Simulation summary

crystal & space group & method & theoretical band gap [eV] \\
\hline
Cd$_{3}$S$_{2}$Se & I$\bar{4}$m2 & PBE+D3(BJ) & 0.85 \\
ordered AlSe$_{0.5}$S$_{0.5}$ & R3m & r2SCAN+rVV10 & 1.59 \\